{"formula": "reaction Ru(acac)2(CO)₂* → Ru(acac)(CO)₂* + acac* on Ru(0001) precovered with 5.0 O per nm²", "case": "1.59 nm² cell, acac: acetylacetonate", "xc": "harmonic transition-state theory on rev-vdW-DF2", "remark": "this method missed its lab check on clean surfaces' barriers; a lower path may have been missed; any barrier to entering the layer is left out; DFT didn't follow the whole path; may be too fast, as any rise to the separated fragments isn't counted", "log10 of the reaction probability per collision from the gas (300 °C, if the layer doesn't block it)": 0.0}